Computed values

[r2SCAN on HSE06 geometries] rutile tin(IV) oxide, Ni_{Sn}, charge -2, S = 1, approximately D2h symmetry: net spin magnetization summed over all Ni sites = 1.71 electrons, net spin magnetization summed over all O sites = 0.27 electrons, net spin magnetization summed over all Sn sites = 0.02 electrons